Computed values

Within HSE06, the strontium lanthanum aluminum oxide Sr6La2Al4O15 in C2 is found to have a heat of formation of -3.10 eV/atom.
Measurements on GaSe (phase not stated) find a formation enthalpy of -158.99 kJ/mol (298 K). the gallium selenide GaSe in Pnnm was studied in r2SCAN+rVV10, where its heat of formation equals -0.57 eV/atom.
NaLa2BiTeSe in P-3m1 was studied in rev-vdW-DF2, where its heat of formation equals -1.40 eV/atom.
Experimentally, MgH2 (rutile type, P42/mnm) has a formation enthalpy of -74.5 kJ/mol (298 K). Within HSE06, the magnesium hydride MgH2 in P-31m is found to have a heat of formation of -0.19 eV/atom.
the holmium magnesium ruthenium hydride HoMgRuH6 in F-43m was studied in r2SCAN, where its heat of formation equals -0.48 eV/atom.
Ba2Te7O16 in Cm was studied in r2SCAN, where its heat of formation equals -1.39 eV/atom.
Within r2SCAN+rVV10, ordered Mg0.5Cd2.5As2 in I4_1/a is found to have a heat of formation of -0.26 eV/atom.
Be3SiSb2Te2 in P-4m2 was studied in r2SCAN+rVV10, where its heat of formation equals -0.20 eV/atom.